DFT results

compound  system  functional  remark  result
organosilicate glass (SiCOH) with CH2 as a quarter of its bridges (modelled as Si32C16O48H32)  reaction Si-O + H2S → Si-SH + H-O of one molecule with one Si-O bond, at one 1.62 Å bond picked as typical, with the attacked Si bonded to 4 O, and the leaving O to 2 Si at an angle of 136° to the bond, at the transition state  r2SCAN+rVV10  the glass is a bond-switching model; leaves out any barrier to the bond's final parting  Bader charge on the attacked Si atom 3.18 e; atoms-in-molecules (AIM) net charge of the leaving oxygen -1.53 e; Bader charge on the S atom of the molecule -0.53 e; Bader charge q(H) of the transferred atom 0.63 e
amorphous SiOC (9 at.% C, no H, modeled as Si$_{42}$C$_{10}$O$_{64}$)  reaction Si-O + H2S → Si-SH + H-O of one molecule with one Si-O bond, at one 1.66 Å bond picked as typical, with the attacked Si bonded to 3 O and 1 C, and the leaving O to 2 Si at an angle of 129° to the bond, before the molecule comes  r2SCAN+rVV10  the glass is a bond-switching model  Bader charge on the attacked Si atom 3.14 e; atoms-in-molecules (AIM) net charge of the leaving oxygen -1.63 e
low-k organosilicate glass (SiCOH) with a 1:1 CH3:Si ratio (Si$_{22}$C$_{22}$O$_{33}$H$_{66}$ supercell)  reaction Si-CH3 + HBr → Si-Br + CH4 of one molecule with one Si-CH3 bond, at one 1.84 Å bond picked as typical, with the attacked Si bonded to 3 O and 1 C, and the leaving C to 3 H and 1 Si at angles of 109°, 112° and 112° to the bond, at the transition state  r2SCAN+rVV10  the glass is a bond-switching model  Bader charge on the attacked Si atom 3.15 e; atoms-in-molecules (AIM) net charge of the leaving carbon -0.30 e; Bader charge on the Br atom of the molecule -0.68 e; Bader charge q(H) of the transferred atom -0.07 e
Y$_{2}$Si$_{2}$O$_{7}$ in non-crystalline form  reaction Si-O + HF → Si-F + H-O of one molecule with one Si-O bond, at one 1.57 Å bond picked for a low transition state, with the attacked Si bonded to 4 O, and the leaving O to 1 Si and 2 Y at angles of 125° and 140° to the bond, with the molecule beside it, before it reacts  r2SCAN+rVV10  a learned potential made the glass; other bonds change too  Bader charge on the attacked Si atom 3.23 e; atoms-in-molecules (AIM) net charge of the leaving oxygen -1.56 e; Bader charge on the F atom of the molecule -0.82 e; Bader charge q(H) of the transferred atom 0.74 e
TiSi$_{2}$O$_{6}$ in non-crystalline form  reaction Si-O + H2O → Si-OH + H-O of one molecule with one Si-O bond, at one 1.64 Å bond picked for a low product, with the attacked Si bonded to 4 O, and the leaving O to 1 Si and 1 Ti at an angle of 140° to the bond, in the product  r2SCAN+rVV10  a learned potential made the glass  Bader charge on the attacked Si atom 3.25 e; atoms-in-molecules (AIM) net charge of the leaving oxygen -1.15 e; Bader charge on the O atom of the molecule -1.47 e; Bader charge q(H) of the transferred atom 0.68 e
amorphous SiOₓ with x = 1.5 (modelled as Si44O66)  reaction Si-O + NH3 → Si-NH2 + H-O of one molecule with one Si-O bond, at one 1.62 Å bond picked as typical, with the attacked Si bonded to 3 O and 1 Si, and the leaving O to 2 Si at an angle of 150° to the bond, in the product  r2SCAN+rVV10  the glass is a bond-switching model; other bonds change too  Bader charge on the attacked Si atom 2.17 e; atoms-in-molecules (AIM) net charge of the leaving oxygen -1.42 e; Bader charge on the N atom of the molecule -1.67 e; Bader charge q(H) of the transferred atom 0.62 e
non-crystalline SiOₓ of composition x = 1.75 (Si$_{40}$O$_{70}$ cell)  reaction Si-Si + HCl → Si-Cl + H-Si of one molecule with one Si-Si bond, at one 2.35 Å bond picked for a low transition state, with the attacked Si bonded to 3 O and 1 Si, and the leaving Si to 3 O and 1 Si at angles of 105°, 112° and 116° to the bond, before the molecule comes  r2SCAN+rVV10  the glass is a bond-switching model  Bader charge on the attacked Si atom 2.47 e; atoms-in-molecules (AIM) net charge of the leaving silicon 2.44 e